Ge2Bi2STe4 in R3m by revPBE0 -> theoretical widest band gap in the vicinity of the Fermi level 1.455 eV, theoretical E_LUMO − E_HOMO 1.455 eV
U₂RuC₂ (001) surface in I4/mmm, slab thickness = 12.3 Å by GGA-PBEsol -> E_surf 2.22 J m-2
MoPt₂Si₃ in Pmc2₁, Pt_Si× (next to 4 Mo and 2 Pt), relative to the pure elements, supercell of 24 atoms by LDA (remark: doubtful: it includes the strain energy of another functional's geometry) -> defect formation enthalpy ΔHf 2.49 eV
Nb3Ru3GeSi2 in P-62m by PET-MAD-S 1.6 (machine-learned potential) -> V/N 15.0 Å³/atom
CoB (110) surface in Pnma, slab thickness = 5.2 Å by r²SCAN -> average DOS within approximately ±0.2 eV of the Fermi level 0.635 states/eV per atom
IrGaAl₄ in Fddd by optB86b-vdW -> average DOS within approximately ±0.4 eV of the Fermi level 0.319 states/eV per atom
Sn₂GeS₂Se₄, atomically thin sheet by r²SCAN -> length of lattice vector a 3.709 Å, length of lattice vector b 19.28 Å, thickness between the outermost atoms 3.099 Å
Cs₂KRhF₆ in Fm-3m, Na_K, substituted fraction x = 1/4 by DD-PBE0 -> theoretical widest band gap in the vicinity of the Fermi level 7.269 eV, theoretical E_LUMO − E_HOMO 7.269 eV
YSc2S3 in P-3m1, neutral Y vacancy, 24-atom cell, from the pure elements by GGA-PBEsol (remark: doubtful) -> defect formation enthalpy ΔHf 1.43 eV
YbBi₂O₄Br in P4/mmm, Bi_Yb×, periodic cell with 32 atoms by r²SCAN -> average DOS within approximately ±0.4 eV of the Fermi level 0.282 states/eV per atom
NbPt₁₂Al₃ in P4/mmm, V_Pt× (site 1 of 5), periodic cell with 32 atoms by r²SCAN -> average DOS within approximately ±0.4 eV of the Fermi level 0.417 states/eV per atom
Ga₂Te₅ in Cmc2₁ by PET-OMat-S+D3(BJ) (machine-learned potential) (remark: without LO-TO splitting) -> highest Γ-point phonon frequency 240 cm⁻¹
Co₄Pt₃Ni in Immm by MACE-MPA-0 (machine-learned potential) -> lowest optical phonon frequency at Γ (imaginary shown as negative) 87.01 cm⁻¹
B20 PtAl in P2₁3, Mn_Pt, x_Mn = 3.12% by r²SCAN -> average DOS within approximately ±0.4 eV of the Fermi level 0.163 states/eV per atom, spin polarization near EF -10.47 %, maximum local spin moment 3.982 Bohr magnetons
SrSc₂FeO₆ in R-3, Ru_Fe, substituted fraction x = 1/4 by r2SCAN+rVV10 (remark: doubtful: the cells may differ in a second way, such as a distortion that only some of them made, so their differences needn't come from the stated change) -> ΔE_sub -0.44 eV
RuPdSb in F-43m by GGA-PBEsol -> V/N 18.2 Å³/atom